Calculated properties

ScZrRh6 in P4/mmm | GGA-PBEsol | electronic DOS in a window of about ±0.2 eV centered on the Fermi energy: 0.948 states/eV per atom | Hill shear modulus: 110.5 GPa | Hill Young's modulus EH: 284.9 GPa | stiffness matrix element C11: 398.7 GPa | stiffness matrix element C12: 97.53 GPa | stiffness matrix element C13: 178.3 GPa
1T-VSe2 in P-3m1, +1.6% biaxial strain in the (0001) plane | rVV10 | electronic DOS in a window of about ±0.2 eV centered on the Fermi energy: 0.634 states/eV per atom | average electron speed at the Fermi level: 1.930 10⁵ m/s | spin polarization near EF: 41.61 % | highest spin moment of any atom: 1.022 μ_B | E(ε) − E(0): 2.786 meV per atom | avg. in-plane stress (+ = tension): 1.209 GPa
CoInSb in F-43m | LDA | electronic DOS in a window of about ±0.2 eV centered on the Fermi energy: 0.604 states/eV per atom | average electron speed at the Fermi level: 5.179 10⁵ m/s
Ta3Ti2 in I4/mmm, #139 | mBEEF | electronic DOS in a window of about ±0.2 eV centered on the Fermi energy: 1.804 states/eV per atom
BaCdGe in P63/mmc, #194 | r²SCAN | electronic DOS in a window of about ±0.2 eV centered on the Fermi energy: 0.127 states/eV per atom
MoPt3 in I4/mmm, #139 | r²SCAN | electronic DOS in a window of about ±0.2 eV centered on the Fermi energy: 0.722 states/eV per atom | average electron speed at the Fermi level: 4.535 10⁵ m/s | intraband plasma frequency ωp (isotropic average): 5.382 eV | ωp (basal plane): 5.966 eV | intraband plasma frequency ωp (E ∥ c): 3.967 eV | direction-averaged ρλ: 8.982 10⁻¹⁶ Ω m²
SnSeTe in P-3m1, #164 | HISS | electronic DOS in a window of about ±0.2 eV centered on the Fermi energy: 0.335 states/eV per atom
Ag3Bi in Pmmn, #59, keeping the Ag3Sb lattice | GGA-PBEsol | electronic DOS in a window of about ±0.2 eV centered on the Fermi energy: 0.282 states/eV per atom
Ti3Pt2Ga in P4/mmm | HSE | electronic DOS in a window of about ±0.2 eV centered on the Fermi energy: 0.733 states/eV per atom
Cu3Pt in R-3m, #166 | r²SCAN | electronic DOS in a window of about ±0.2 eV centered on the Fermi energy: 0.391 states/eV per atom | average electron speed at the Fermi level: 7.240 10⁵ m/s
A15 Nb3Sn, uniaxial [001] strain of +1.6% | GGA-PBEsol | electronic DOS in a window of about ±0.2 eV centered on the Fermi energy: 1.294 states/eV per atom | E(ε) − E(0): -0.581 meV per atom | uniaxial tensile stress (negative in compression): 1.696 GPa
Zr2Ag3 in P4/nmm, #129, -1% (100) biaxial strain | r²SCAN | electronic DOS in a window of about ±0.2 eV centered on the Fermi energy: 0.588 states/eV per atom | E(ε) − E(0): 0.961 meV per atom | avg. in-plane stress (+ = tension): -0.769 GPa
NbWSSe3 in P3m1, #156, -0.8% (0001) biaxial strain | GFN1-xTB (tight binding) (remark: doubtful: it relaxed to a cell whose proportions differ from the given one's by over 8%) | electronic DOS in a window of about ±0.2 eV centered on the Fermi energy: 0.799 states/eV per atom | E(ε) − E(0): 1.162 meV per atom | avg. in-plane stress (+ = tension): -1.324 GPa
NiIn4 in Pm-3m, #221 | SOGGA | electronic DOS in a window of about ±0.2 eV centered on the Fermi energy: 0.512 states/eV per atom
Ti2ZnN in P63/mmc | AM05 | electronic DOS in a window of about ±0.2 eV centered on the Fermi energy: 0.546 states/eV per atom
TiVRuC in P-3m1, #164 | r²SCAN | electronic DOS in a window of about ±0.2 eV centered on the Fermi energy: 0.659 states/eV per atom
Mg2IrSi2 in P4/mbm | r2SCAN+SOC | electronic DOS in a window of about ±0.2 eV centered on the Fermi energy: 0.139 states/eV per atom
MgPd5 in Cmmm, at 3 GPa | HSE | electronic DOS in a window of about ±0.2 eV centered on the Fermi energy: 0.585 states/eV per atom
HfNi6Sn in P-6m2, #187 | rev-vdW-DF2 | electronic DOS in a window of about ±0.2 eV centered on the Fermi energy: 0.465 states/eV per atom
LuZnGa3 in I4mm, on the lattice of LaZnGa3 | HSE | electronic DOS in a window of about ±0.2 eV centered on the Fermi energy: 0.236 states/eV per atom
HfTi2 in P-62m, on the lattice of HfZr2 | HSE | electronic DOS in a window of about ±0.2 eV centered on the Fermi energy: 0.692 states/eV per atom
Mn2B in I4/mcm, on the lattice of Co2B | MS1 | electronic DOS in a window of about ±0.2 eV centered on the Fermi energy: 0.993 states/eV per atom
PbSi3 in P-6m2, #187 | SCAN | electronic DOS in a window of about ±0.2 eV centered on the Fermi energy: 0.159 states/eV per atom
VW in Fd-3m, #227 | SCAN | electronic DOS in a window of about ±0.2 eV centered on the Fermi energy: 0.874 states/eV per atom | average electron speed at the Fermi level: 5.278 10⁵ m/s | ΔE (vs. Cmmm phase): -14.46 meV per atom